Computed values

1. Zr3Si in P4_2/n, no. 86, (100) surface plane, 10.9 Å thin film: r2SCAN meta-GGA work function 3.47 eV